Computed values

As dangling bond (backed by two Ga and one In) with added OH near the interface of Al2O3 on In0.5Ga0.5As(110), 0.6 Å into In₀.₅Ga₀.₅As from interface 1 (top (110) face of In₀.₅Ga₀.₅As, in contact with Al₂O₃) by HISS (remark: one site in one model; shallow levels aren't counted; a lower structure may be missing; the passivant doesn't stay bonded at the defect; the defect moves or rebonds away from this site; its depth differs with its charge) => preferred charge state in the p-type limit (Fermi level at the In₀.₅Ga₀.₅As VBM) -1 e, stable charge state for the Fermi level at the In₀.₅Ga₀.₅As conduction band minimum -2 e